PBEsol run on Mg6SO3Se2 (P1, no. 1) finished: average electronic part of the relative permittivity = 4.519, zero-frequency electronic refractive index (directional average) = 2.126
PBEsol run on AcBaO2I (I4mm, no. 107) finished: average electronic part of the relative permittivity = 4.415, zero-frequency electronic refractive index (directional average) = 2.101, refractive index difference n_e − n_o = -0.116
PBEsol run on YAgS2 (P3m1) finished: average electronic part of the relative permittivity = 7.470, zero-frequency electronic refractive index (directional average) = 2.733
r2SCAN+D3(BJ)-ATM run on GaInAg2Br4I4 (P1, no. 1) finished: average electronic part of the relative permittivity = 3.621, zero-frequency electronic refractive index (directional average) = 1.903
PBEsol run on ZnCd2Ca2Te5 (R3m, no. 160) (remark: doubtful) finished: average electronic part of the relative permittivity = 6.954, zero-frequency electronic refractive index (directional average) = 2.637
HLE16 run on Ca2LiNTe (P4/mmm, no. 123) (remark: doubtful) finished: average electronic part of the relative permittivity = 5.992, zero-frequency electronic refractive index (directional average) = 2.448
r2SCAN run on CaBa2S3 (P-3m1, no. 164) finished: average electronic part of the relative permittivity = 4.519, zero-frequency electronic refractive index (directional average) = 2.126, refractive index difference n_e − n_o = 0.013
PBEsol run on Be3MgS2Te2 (Amm2, no. 38) (remark: doubtful) finished: average electronic part of the relative permittivity = 6.448, zero-frequency electronic refractive index (directional average) = 2.539
PBEsol run on ordered Ge0.125Si0.875C (P-4m2, no. 115) (remark: doubtful) finished: average electronic part of the relative permittivity = 7.177, κ_l,avg (300 K) = 208.8 W/m·K, in-plane (⊥ c) lattice thermal conductivity at 300 K = 248.5 W/m·K, lattice thermal conductivity κ_L along c at 300 K = 129.5 W/m·K, directionally averaged lattice thermal conductivity at 300 K without isotope scattering = 257.6 W/m·K, zero-frequency electronic refractive index (directional average) = 2.679
r2SCAN+D3(BJ)-ATM run on ZnSiSe3 (R-3) finished: average electronic part of the relative permittivity = 8.106, zero-frequency electronic refractive index (directional average) = 2.847
r2SCAN+D3(BJ) run on In2MgSe4 (I-42m, no. 121) finished: average electronic part of the relative permittivity = 5.949, zero-frequency electronic refractive index (directional average) = 2.439
PBEsol run on CaGaAlTe4 (P4/nbm) (remark: doubtful) finished: average electronic part of the relative permittivity = 9.920, zero-frequency electronic refractive index (directional average) = 3.150
PBEsol run on Ga2SiTe (I-42d, no. 122) (remark: doubtful) finished: average electronic part of the relative permittivity = 14.55, zero-frequency electronic refractive index (directional average) = 3.815
PBEsol run on Cd3MgSeS3 (R3m, no. 160) finished: average electronic part of the relative permittivity = 5.903, zero-frequency electronic refractive index (directional average) = 2.430
r2SCAN+D3(BJ) run on La2SSeH2 (P-3m1, no. 164) finished: average electronic part of the relative permittivity = 6.963, zero-frequency electronic refractive index (directional average) = 2.639, refractive index difference n_e − n_o = -0.052
r2SCAN+D3(BJ)-ATM run on Rb2SeCl4IBr (I4mm, no. 107), -1.2% biaxial strain parallel to (110) finished: average electronic part of the relative permittivity = 3.927, zero-frequency electronic refractive index (directional average) = 1.982